Computed values

PET-OMAD-S (machine-learned potential) predicts that PdTeSe (P213) has an E_mix (ref. PdTe2 and PdSe2, both Pa-3) of -2.703 meV atom⁻¹.